Relaxed structures from a DFT study of the asymmetric 48.2° grain boundary (5 -7 1)/(-1 -1 1) (Σ15) in L12 Al3Li

They can include metastable forms and reference structures, such as a clean host or a free molecule. Learned potentials proposed many of the starting structures, and made any amorphous part.

A form of the boundary (195 Al and 65 Li atoms), relaxed in r2SCAN:
260
Lattice="9.8003 0 -0.0051 4.9001 14.1455 0.0033 2.0287 5.6378 30.7819" pbc="T T T"
Al 5.72 5.944 0.229
Li 10.62 5.941 0.24
Al 13.06 13.021 0.243
Al 8.158 13.019 0.251
Al 2.457 3.666 0.686
Li 7.353 3.669 0.669
Al 4.887 10.757 0.712
Al 9.782 10.752 0.711
Li 4.097 1.407 1.135
Al 8.993 1.405 1.119
Al 6.521 8.494 1.144
Al 11.43 8.487 1.146
Al 3.271 6.229 1.629
Al 8.179 6.231 1.628
Al 10.618 13.302 1.63
Li 5.715 13.309 1.667
Al 4.913 3.958 2.062
Al 9.807 3.961 2.054
Al 7.335 11.044 2.096
Li 12.232 11.042 2.081
Al 6.541 1.696 2.544
Li 8.971 8.78 2.533
Al 1.637 1.681 2.557
Al 4.057 8.777 2.553
Li 5.717 6.526 2.979
Al 10.622 6.521 3.012
Al 8.168 13.582 3.035
Al 13.066 13.584 3.007
Li 2.464 4.249 3.411
Al 7.34 4.218 3.395
Al 4.872 11.319 3.471
Al 9.785 11.317 3.461
Li 8.99 1.939 3.817
Al 4.115 1.951 3.861
Al 6.5 9.028 3.881
Al 11.419 9.046 3.895
Al 8.174 6.821 4.416
Li 10.635 13.867 4.427
Al 3.29 6.786 4.511
Al 5.717 13.877 4.527
Al 4.917 4.586 4.777
Al 9.807 4.565 4.761
Al 12.238 11.654 4.84
Li 7.324 11.668 4.873
Al 1.62 2.257 5.288
Al 8.925 9.349 5.294
Al 6.532 2.22 5.382
Li 4.007 9.285 5.394
Al 5.738 7.065 5.854
Li 10.638 7.095 5.909
Al 13.08 14.143 5.923
Al 8.208 14.213 5.93
Al 7.328 4.79 6.102
Al 2.373 4.761 6.158
Al 4.794 11.826 6.217
Al 9.779 11.896 6.19
Al 9.022 2.596 6.402
Al 4.082 2.66 6.464
Al 6.527 9.674 6.453
Al 11.33 9.714 6.512
Al 3.357 7.064 7.502
Li 8.245 7.106 7.63
Li 5.83 14.209 7.587
Li 10.807 14.213 7.691
Li 8.652 9.939 8.136
Li 1.087 2.82 8.419
Al 5.96 2.79 8.425
Li 5.88 5.593 8.418
Al 10.815 5.607 8.425
Al 3.463 9.885 8.386
Al 8.407 12.731 8.432
Al 8.387 4.239 8.521
Al 5.62 8.311 8.462
Al 13.289 12.735 8.461
Al 3.478 4.277 8.564
Li 5.955 11.275 8.572
Al 10.92 11.433 8.608
Al 8.394 15.439 8.606
Al 13.221 15.505 8.593
Al 10.919 8.291 8.666
Li 7.541 8.485 10.659
Al 9.979 9.924 10.746
Al 7.57 11.324 10.749
Al 2.641 2.794 10.787
Li 7.542 2.829 10.821
Al 5.099 4.224 10.779
Al 10.015 4.211 10.771
Al 7.553 5.647 10.762
Li 2.642 5.677 10.772
Al 5.113 7.032 10.789
Al 9.959 7.015 10.807
Al 12.504 8.5 10.812
Al 5.099 9.898 10.774
Li 12.466 11.319 10.826
Al 5.068 12.749 10.766
Al 9.977 12.789 10.786
Li 7.495 14.12 10.796
Al 12.409 14.116 10.789
Al 14.885 15.533 10.753
Al 10.016 15.565 10.766
Li 4.275 2.829 13.089
Al 9.183 2.808 13.077
Al 1.826 4.243 13.086
Al 6.739 4.248 13.089
Al 4.27 5.646 13.102
Li 9.172 5.634 13.105
Al 6.727 7.075 13.052
Al 11.611 7.078 13.076
Li 4.278 8.487 13.102
Al 9.167 8.485 13.072
Al 6.728 9.891 13.072
Al 11.607 9.892 13.063
Al 4.283 11.319 13.076
Li 9.167 11.32 13.086
Al 6.722 12.708 13.085
Al 11.611 12.721 13.103
Li 14.071 14.136 13.074
Al 9.162 14.152 13.087
Al 6.723 15.55 13.098
Al 11.625 15.559 13.104
Al 5.906 2.825 15.39
Li 10.807 2.825 15.385
Al 3.458 4.243 15.397
Al 8.36 4.234 15.391
Li 5.919 5.656 15.378
Al 10.817 5.66 15.388
Al 3.46 7.069 15.399
Al 8.366 7.071 15.39
Al 5.916 8.479 15.379
Li 10.81 8.493 15.376
Al 8.357 9.898 15.39
Al 13.257 9.898 15.385
Li 5.903 11.303 15.405
Al 10.797 11.317 15.402
Al 8.347 12.725 15.391
Al 13.253 12.727 15.382
Al 5.896 14.136 15.393
Li 10.794 14.14 15.403
Al 8.353 15.562 15.39
Al 13.255 15.553 15.384
Al 5.088 4.237 17.677
Al 9.99 4.246 17.683
Al 7.551 5.644 17.694
Li 2.642 5.66 17.706
Al 5.102 7.075 17.678
Al 9.991 7.088 17.696
Li 7.546 8.476 17.695
Al 12.43 8.477 17.704
Al 5.106 9.904 17.718
Al 9.985 9.905 17.709
Al 7.546 11.311 17.709
Li 12.435 11.309 17.679
Al 5.102 12.718 17.705
Al 9.986 12.721 17.728
Li 7.541 14.162 17.676
Al 12.443 14.15 17.678
Al 9.974 15.548 17.692
Al 14.887 15.553 17.695
Al 7.53 16.988 17.703
Li 12.438 16.967 17.691
Al 6.697 4.231 20.015
Al 1.828 4.263 20.028
Al 4.304 5.68 19.992
Li 9.218 5.676 19.984
Al 6.736 7.007 19.994
Al 11.645 7.047 20.015
Li 4.247 8.477 19.955
Al 9.143 8.472 20.031
Al 6.734 9.872 20.035
Al 11.614 9.898 20.007
Al 4.209 11.296 19.968
Al 6.754 12.781 19.973
Al 11.6 12.764 19.992
Al 9.16 14.149 20.018
Li 14.071 14.119 20.009
Al 6.698 15.585 20.009
Al 11.614 15.572 20.002
Li 9.171 16.967 19.959
Al 14.072 17.002 19.993
Li 9.172 11.311 20.122
Al 5.794 11.505 22.115
Al 3.492 4.291 22.187
Al 8.319 4.357 22.174
Al 5.794 8.363 22.172
Li 10.758 8.521 22.209
Al 13.235 15.519 22.217
Al 3.424 7.061 22.319
Al 8.306 7.065 22.349
Al 11.093 11.485 22.319
Al 8.326 15.557 22.26
Al 13.25 9.911 22.395
Al 5.898 14.189 22.356
Li 10.833 14.203 22.363
Al 10.753 17.006 22.355
Li 15.626 16.976 22.362
Li 8.061 9.857 22.644
Li 5.906 5.583 23.09
Li 10.883 5.587 23.193
Li 8.469 12.69 23.151
Al 13.356 12.732 23.279
Al 5.383 10.082 24.269
Al 10.186 10.122 24.328
Al 12.631 17.136 24.316
Al 7.691 17.2 24.379
Al 6.934 7.9 24.591
Al 11.919 7.97 24.564
Al 14.34 15.035 24.622
Al 9.385 15.006 24.678
Al 8.505 5.583 24.851
Al 3.633 5.653 24.857
Li 6.075 12.701 24.872
Al 10.975 12.731 24.926
Li 12.706 10.511 25.387
Al 10.181 17.576 25.399
Al 7.788 10.447 25.487
Al 15.093 17.539 25.492
Al 4.475 8.142 25.94
Li 9.389 8.128 25.908
Al 6.906 15.231 26.02
Al 11.796 15.21 26.004
Al 10.996 5.919 26.254
Al 13.424 13.01 26.27
Li 6.078 5.929 26.353
Al 8.539 12.975 26.365
Al 5.294 10.75 26.886
Al 10.213 10.768 26.9
Al 12.598 17.845 26.92
Li 7.723 17.857 26.964
Al 6.928 8.479 27.32
Al 11.841 8.477 27.31
Li 14.249 15.547 27.37
Al 9.373 15.578 27.386
Al 8.545 6.214 27.746
Al 3.647 6.212 27.773
Al 6.091 13.275 27.769
Li 10.996 13.27 27.802
Li 7.742 11.016 28.248
Al 12.656 11.019 28.228
Al 10.172 18.1 28.236
Al 15.076 18.115 28.224
Li 4.481 8.754 28.7
Al 9.378 8.752 28.685
Al 6.906 15.835 28.726
Al 11.8 15.838 28.718
Li 10.998 6.487 29.114
Al 6.096 6.494 29.151
Al 8.534 13.565 29.153
Al 13.442 13.567 29.152
Al 5.283 11.309 29.634
Al 10.192 11.302 29.636
Li 12.616 18.389 29.645
Al 7.72 18.391 29.662
Al 6.931 9.044 30.07
Al 11.826 9.039 30.069
Li 9.36 16.127 30.112
Al 14.256 16.13 30.094
Al 3.653 6.775 30.538
Al 8.555 6.777 30.53
Li 6.093 13.855 30.541
Al 10.993 13.852 30.552

A form of the boundary (207 Al and 69 Li atoms), relaxed in r2SCAN:
276
Lattice="9.8003 0 -0.0024 4.9001 14.1455 0.0012 -2.9039 5.0183 32.6008" pbc="T T T"
Al 0 0 0
Al 4.9 0 0
Li 2.45 7.073 0
Al 7.35 7.073 0
Al 6.529 11.879 0.445
Al 11.424 11.881 0.443
Al 4.088 4.809 0.471
Li 8.991 4.813 0.459
Al 0.819 2.542 0.924
Li 5.721 2.533 0.932
Al 3.269 9.612 0.91
Al 8.164 9.616 0.892
Li 2.457 0.287 1.41
Al 7.351 0.277 1.389
Al 4.906 7.353 1.413
Al 9.811 7.356 1.41
Al 6.542 5.082 1.834
Li 4.082 12.164 1.825
Al 8.979 12.156 1.82
Al 1.64 5.089 1.853
Al 8.171 2.821 2.324
Al 5.717 9.891 2.306
Li 10.62 9.888 2.304
Al 3.262 2.815 2.35
Al 0.019 0.574 2.78
Al 4.909 0.567 2.788
Al 2.47 7.644 2.773
Li 7.377 7.628 2.768
Al 8.985 5.346 3.213
Li 4.093 5.351 3.221
Al 6.521 12.435 3.202
Al 11.431 12.432 3.196
Li 0.816 3.082 3.645
Al 8.164 10.154 3.608
Al 5.732 3.077 3.657
Al 3.275 10.173 3.652
Li 7.37 0.858 4.2
Al 4.951 7.904 4.223
Al 9.809 7.947 4.225
Al 2.454 0.852 4.277
Al 6.541 5.673 4.547
Al 1.64 5.704 4.567
Al 4.068 12.783 4.562
Li 8.973 12.777 4.558
Li 5.681 10.393 5.117
Al 10.59 10.477 5.071
Al 8.113 3.344 5.157
Al 3.236 3.381 5.168
Al 4.935 1.164 5.645
Al 0.002 1.126 5.691
Li 2.494 8.231 5.672
Al 7.389 8.179 5.678
Al 4.04 5.907 5.927
Li 8.932 5.891 5.895
Al 6.416 12.962 5.912
Al 11.392 13.005 5.915
Al 0.798 3.733 6.215
Li 5.691 3.762 6.187
Al 8.182 10.795 6.176
Al 3.223 10.875 6.262
Li 2.561 1.179 7.305
Li 7.481 1.174 7.435
Li 5.047 8.202 7.45
Li 9.921 8.234 7.412
Al 2.738 3.911 8.114
Al 7.628 3.905 8.074
Li 10.073 11.001 8.118
Al 9.939 13.838 8.137
Al 2.651 6.705 8.166
Al 7.56 6.714 8.182
Al 5.122 10.996 8.205
Al 5.087 13.823 8.226
Al 5.073 2.438 8.331
Al 5.162 5.359 8.313
Al 10.026 5.395 8.333
Al 7.457 9.529 8.31
Al 7.558 12.441 8.273
Al 0.134 2.42 8.357
Al 2.668 9.492 8.379
Al 12.461 12.496 8.353
Li 1.851 2.508 10.512
Al 6.759 2.537 10.505
Al 4.27 3.935 10.547
Al 9.166 3.93 10.532
Al 1.857 5.324 10.527
Al 4.241 6.783 10.481
Al 9.134 6.801 10.545
Li 1.774 8.141 10.547
Al 6.686 8.134 10.502
Al 4.286 9.585 10.517
Al 9.158 9.562 10.49
Al 11.618 10.986 10.533
Al 9.186 12.393 10.514
Al 6.718 13.838 10.517
Li 11.601 13.848 10.55
Al 9.166 15.201 10.532
Li 6.731 5.343 10.566
Li 6.721 11 10.566
Al 4.269 12.401 10.575
Al 4.253 15.23 10.555
Al 3.449 2.507 12.839
Al 0.998 3.926 12.829
Al 5.902 3.92 12.836
Li 3.45 5.349 12.844
Al 8.357 5.358 12.835
Al 0.985 6.746 12.845
Al 5.887 6.751 12.838
Al 3.437 8.17 12.829
Li 8.328 8.181 12.834
Al 5.894 9.585 12.842
Al 10.785 9.581 12.844
Al 8.351 10.99 12.826
Al 5.905 12.422 12.844
Al 10.795 12.414 12.846
Al 5.891 15.24 12.822
Al 10.791 15.255 12.822
Li 8.344 2.521 12.866
Li 3.44 10.987 12.85
Al 3.443 13.821 12.861
Li 8.349 13.813 12.857
Al 0.181 2.509 15.144
Li 5.08 2.512 15.14
Al 2.63 3.923 15.149
Al 7.527 3.932 15.149
Li 0.178 5.336 15.14
Al 5.079 5.34 15.142
Al 2.63 6.752 15.145
Al 7.524 6.758 15.141
Li 5.074 8.172 15.149
Al 9.975 8.164 15.146
Al 2.626 9.587 15.145
Al 7.531 9.584 15.146
Al 5.077 10.997 15.145
Li 9.979 10.997 15.148
Al 7.534 12.408 15.147
Li 5.084 13.828 15.144
Al 9.982 13.834 15.146
Al 7.525 15.244 15.144
Al 2.627 12.415 15.15
Al 12.429 15.243 15.153
Al -0.64 3.926 17.447
Al 9.161 6.755 17.449
Al 4.264 3.925 17.455
Al 1.807 5.336 17.453
Li 6.705 5.341 17.455
Al 4.255 6.761 17.452
Li 1.81 8.172 17.451
Al 6.712 8.172 17.454
Al 4.257 9.585 17.454
Al 9.163 9.583 17.455
Al 1.813 11.005 17.453
Li 6.714 10.997 17.451
Al 4.265 12.411 17.458
Al 9.159 12.417 17.454
Al 6.709 13.829 17.457
Li 11.611 13.833 17.459
Al 4.261 15.238 17.45
Al 9.159 15.246 17.45
Li 6.709 16.657 17.46
Al 11.608 16.66 17.455
Al 8.345 5.348 19.739
Li 3.44 5.356 19.742
Li 8.348 8.182 19.749
Li 3.445 16.648 19.733
Al 0.997 3.915 19.778
Al 5.898 3.929 19.777
Al 5.884 6.748 19.755
Al 0.994 6.756 19.754
Al 3.437 8.18 19.773
Al 1.003 9.588 19.755
Al 5.895 9.584 19.757
Li 3.461 10.988 19.765
Al 8.352 11 19.771
Al 5.902 12.419 19.761
Al 10.804 12.423 19.755
Al 3.431 13.812 19.765
Li 8.339 13.82 19.755
Al 5.887 15.249 19.763
Al 10.79 15.243 19.771
Al 8.34 16.663 19.761
Al 7.536 3.939 22.044
Li 0.188 5.321 22.049
Al 7.52 6.769 22.024
Li 5.067 8.169 22.033
Li 5.058 13.826 22.034
Al 2.623 3.968 22.068
Al 5.071 5.332 22.082
Al 2.603 6.776 22.085
Al 0.171 8.184 22.067
Al 2.63 9.607 22.11
Al 7.502 9.584 22.082
Al 5.103 11.036 22.098
Li 10.015 11.028 22.053
Al 2.654 12.368 22.054
Al 7.547 12.386 22.119
Al 9.931 13.845 22.072
Al 2.623 15.239 22.067
Al 7.518 15.235 22.052
Al 5.03 16.633 22.094
Li 9.937 16.661 22.087
Al -0.673 6.673 24.247
Al 9.12 9.677 24.221
Al 11.655 16.749 24.242
Al 4.23 6.728 24.326
Al 4.332 9.64 24.29
Al 1.762 13.774 24.266
Al 6.627 13.81 24.286
Al 6.716 16.731 24.268
Al 6.702 5.347 24.374
Al 6.666 8.173 24.395
Al 4.228 12.455 24.417
Al 9.137 12.464 24.433
Al 1.849 5.331 24.462
Li 1.716 8.168 24.481
Al 4.16 15.265 24.526
Al 9.05 15.258 24.486
Li 6.741 10.967 25.149
Li 1.868 10.936 25.187
Li 4.308 17.995 25.164
Li 9.227 17.99 25.294
Al 8.566 8.295 26.337
Al 3.607 8.374 26.423
Li 6.098 15.407 26.412
Al 10.99 15.437 26.385
Al 0.396 6.165 26.685
Al 5.373 6.207 26.688
Li 2.857 13.278 26.704
Al 7.748 13.263 26.673
Li 9.295 10.939 26.927
Al 4.4 10.991 26.921
Al 11.786 18.043 26.908
Al 6.853 18.005 26.954
Al 3.676 15.826 27.442
Al 8.552 15.788 27.432
Al 1.199 8.693 27.528
Li 6.108 8.776 27.482
Li 2.816 6.393 28.042
Al 7.721 6.386 28.037
Al 10.148 13.466 28.032
Al 5.248 13.496 28.052
Al 9.334 18.317 28.323
Al 1.979 11.222 28.374
Al 6.837 11.265 28.376
Li 4.419 18.311 28.4
Al 8.514 8.996 28.947
Al 6.057 16.092 28.942
Al 3.625 9.015 28.991
Li 10.972 16.087 28.954
Al 0.358 6.737 29.403
Al 5.268 6.735 29.398
Al 2.804 13.824 29.387
Li 7.695 13.818 29.378
Li 4.412 11.541 29.832
Al 9.319 11.526 29.827
Al 6.88 18.603 29.811
Al 11.769 18.595 29.819
Al 8.526 16.355 30.249
Li 1.168 9.282 30.296
Al 6.071 9.278 30.293
Al 3.617 16.349 30.275
Al 10.148 14.08 30.746
Al 2.81 7.013 30.779
Li 7.707 7.005 30.774
Al 5.247 14.087 30.766
Al 1.978 11.813 31.189
Al 6.882 11.816 31.186
Al 4.437 18.892 31.21
Li 9.331 18.883 31.189
Al 3.624 9.553 31.707
Al 8.519 9.557 31.69
Li 6.067 16.636 31.667
Al 10.969 16.627 31.675
Li 2.797 14.356 32.141
Al 7.7 14.36 32.128
Al 0.364 7.288 32.156
Al 5.26 7.291 32.154

A form of the boundary (192 Al and 64 Li atoms), relaxed in r2SCAN:
256
Lattice="9.8003 0 0.0088 4.9001 14.1455 0.0028 -4.8088 2.0097 30.3478" pbc="T T T"
Al 0 0 0
Li 2.45 7.073 0
Li 8.984 4.808 0.438
Al 4.077 4.806 0.456
Al 6.537 11.89 0.463
Al 11.437 11.886 0.463
Al 0.815 2.54 0.913
Li 5.715 2.533 0.908
Al 3.274 9.61 0.92
Al 8.169 9.619 0.913
Li 2.455 0.291 1.422
Al 7.358 0.269 1.388
Al 4.901 7.355 1.407
Al 9.805 7.358 1.412
Al 1.631 5.092 1.84
Al 6.539 5.081 1.82
Li 4.098 12.171 1.849
Al 8.99 12.16 1.847
Al 3.252 2.818 2.342
Al 8.159 2.821 2.31
Al 5.717 9.899 2.329
Li 10.626 9.896 2.321
Al 0.011 0.57 2.793
Al 4.903 0.567 2.79
Al 2.448 7.634 2.794
Li 7.36 7.652 2.756
Al 8.967 5.342 3.18
Li 4.07 5.35 3.19
Al 6.541 12.445 3.239
Al 11.455 12.433 3.219
Li 0.809 3.071 3.63
Al 5.735 3.065 3.605
Al 8.179 10.164 3.63
Al 3.282 10.161 3.654
Li 7.368 0.834 4.182
Al 4.927 7.905 4.233
Al 9.781 7.95 4.246
Al 2.474 0.866 4.273
Al 6.511 5.695 4.525
Al 1.596 5.69 4.582
Al 4.098 12.784 4.633
Li 9.015 12.775 4.58
Al 8.107 3.327 5.136
Al 3.182 3.392 5.15
Li 5.703 10.42 5.143
Al 10.625 10.463 5.134
Al -0.012 1.14 5.684
Al 4.904 1.167 5.655
Li 2.46 8.195 5.679
Al 7.345 8.185 5.683
Al 4.014 5.898 5.918
Al 8.875 5.897 5.907
Al 6.505 13.01 5.937
Al 11.453 12.991 5.948
Al 0.751 3.742 6.215
Al 5.677 3.751 6.191
Al 8.225 10.782 6.225
Al 3.272 10.808 6.267
Li 2.447 1.168 7.353
Li 4.945 8.155 7.44
Li 9.825 8.206 7.423
Li 7.342 1.11 7.493
Li 9.786 13.7 8.07
Al 7.504 3.841 8.167
Al 2.57 3.864 8.193
Al 2.599 6.621 8.195
Al 7.453 6.648 8.193
Li 4.93 13.715 8.193
Al -0.003 2.377 8.33
Al 7.342 9.429 8.304
Al 4.963 10.874 8.298
Al 9.858 10.883 8.334
Al 7.353 12.262 8.345
Al 4.879 2.382 8.362
Al 5.055 5.288 8.355
Li 9.914 5.278 8.364
Al 2.449 9.424 8.359
Al 12.259 12.276 8.394
Al -0.748 0.997 10.546
Li 1.726 2.405 10.509
Al 6.63 2.431 10.493
Al 1.729 5.241 10.55
Al 4.134 6.678 10.535
Al 9.025 6.686 10.545
Al 6.554 8.045 10.53
Al 9.026 9.449 10.545
Al 4.129 9.472 10.532
Al 4.141 0.961 10.566
Al 4.149 3.847 10.608
Al 9.062 3.842 10.584
Li 6.629 5.25 10.596
Li 1.659 8.027 10.575
Li 6.566 10.885 10.622
Al 11.493 10.881 10.639
Al 4.131 12.315 10.573
Al 9.046 12.322 10.562
Al 6.594 13.732 10.561
Li 11.503 13.762 10.579
Al 0.866 1.005 12.854
Al 5.77 1.016 12.85
Al 3.329 2.408 12.868
Li 8.227 2.42 12.869
Al 0.886 3.827 12.864
Al 5.786 3.82 12.863
Li 3.327 5.251 12.877
Al 8.243 5.255 12.865
Al 0.874 6.653 12.886
Al 5.774 6.654 12.874
Al 3.314 8.078 12.867
Li 8.214 8.074 12.858
Al 5.78 9.484 12.875
Al 10.667 9.484 12.89
Li 3.339 10.901 12.883
Al 8.235 10.898 12.858
Al 5.781 12.325 12.874
Al 10.673 12.32 12.888
Al 3.321 13.729 12.879
Li 8.217 13.725 12.899
Al 0.058 2.409 15.166
Li 4.96 2.414 15.168
Al 2.513 3.833 15.179
Al 7.41 3.831 15.173
Li 0.066 5.241 15.176
Al 4.963 5.249 15.174
Al 2.508 6.662 15.18
Al 7.411 6.658 15.169
Al 0.059 8.076 15.176
Li 4.959 8.076 15.176
Al 2.508 9.493 15.184
Al 7.411 9.49 15.172
Al 4.956 10.903 15.178
Li 9.853 10.911 15.177
Al 2.509 12.321 15.179
Al 7.406 12.319 15.174
Li 4.959 13.737 15.184
Al 9.86 13.743 15.186
Al 2.509 15.149 15.179
Al 7.409 15.149 15.179
Li 1.702 2.426 17.453
Al 6.598 2.423 17.473
Al -0.754 3.832 17.464
Al 4.138 3.827 17.478
Al 1.684 5.253 17.494
Li 6.58 5.251 17.469
Al -0.749 6.667 17.463
Al 4.139 6.667 17.477
Li 1.704 8.078 17.494
Al 6.605 8.074 17.485
Al 4.145 9.498 17.478
Al 9.045 9.499 17.466
Al 1.676 10.896 17.487
Li 6.592 10.901 17.476
Al 4.133 12.332 17.489
Al 9.033 12.325 17.489
Li 1.692 13.731 17.483
Al 6.59 13.744 17.485
Al 4.149 15.136 17.502
Al 9.053 15.147 17.499
Al -1.574 5.271 19.714
Li 3.353 5.267 19.731
Al 5.77 12.304 19.744
Li -1.584 2.39 19.773
Al 3.325 2.419 19.791
Al 0.873 3.83 19.791
Al 5.788 3.837 19.78
Al 0.893 6.702 19.808
Al 5.79 6.68 19.821
Al 3.364 8.107 19.822
Li 8.26 8.125 19.777
Al 0.894 9.466 19.808
Al 5.785 9.474 19.818
Li 3.29 10.902 19.756
Al 8.19 10.911 19.803
Al 0.856 12.31 19.768
Li 8.193 13.747 19.843
Al 5.778 15.191 19.787
Al 10.667 15.154 19.806
Al 3.289 13.721 19.859
Al -2.34 3.876 21.958
Al 2.566 3.89 22.008
Al 0.061 5.269 22.018
Al 2.577 6.723 22.048
Al 7.47 6.727 21.993
Li 0.005 10.874 21.988
Al 4.864 10.864 21.997
Al 5.039 13.77 21.99
Al 9.922 13.775 22.023
Al 4.956 5.278 22.054
Li 4.989 2.436 22.159
Al 2.466 9.503 22.159
Al 7.32 9.531 22.157
Al 2.415 12.311 22.185
Al 7.349 12.288 22.16
Li 0.133 2.452 22.283
Li 0.094 7.945 22.929
Li 4.974 7.996 22.913
Li 2.576 15.042 22.86
Li 7.472 14.984 22.999
Al 6.646 5.344 24.085
Al 1.694 5.37 24.127
Al 9.168 12.41 24.137
Al 4.241 12.401 24.161
Al 3.414 3.142 24.415
Al -1.535 3.161 24.405
Al 1.044 10.254 24.445
Al 5.905 10.253 24.434
Al 2.574 7.967 24.67
Li 7.459 7.957 24.673
Al 5.015 14.985 24.698
Al 9.931 15.012 24.668
Al -0.707 5.688 25.218
Li 4.216 5.731 25.209
Al 1.812 12.825 25.217
Al 6.736 12.759 25.203
Al 5.82 3.368 25.72
Li 0.903 3.376 25.772
Al 3.408 10.456 25.828
Al 8.323 10.462 25.77
Al 0.138 8.202 26.106
Al 4.992 8.247 26.119
Al 7.445 15.285 26.079
Li 2.55 15.318 26.171
Al 1.74 5.988 26.722
Al 6.637 5.99 26.698
Al 4.184 13.087 26.747
Li 9.11 13.081 26.723
Al -1.536 3.719 27.133
Al 3.378 3.707 27.114
Al 0.952 10.81 27.173
Li 5.848 10.801 27.162
Li 2.559 8.5 27.597
Al 7.471 8.518 27.559
Al 5.016 15.585 27.562
Al 9.908 15.582 27.56
Li -0.707 6.256 28.031
Al 4.202 6.253 28.024
Al 1.76 13.33 28.043
Al 6.667 13.334 28.011
Al 0.928 3.991 28.505
Li 5.821 3.981 28.503
Al 3.38 11.071 28.533
Al 8.288 11.059 28.513
Al 0.114 8.794 28.94
Al 5.018 8.797 28.945
Li 7.464 15.86 28.93
Al 2.56 15.883 28.965
Al 1.75 6.533 29.44
Al 6.645 6.542 29.432
Li 4.203 13.619 29.444
Al 9.104 13.612 29.439
Al -1.518 4.266 29.889
Al 3.382 4.262 29.889
Li 0.935 11.344 29.915
Al 5.841 11.345 29.896
Al 0.091 2.01 30.348
Al 2.541 9.082 30.348
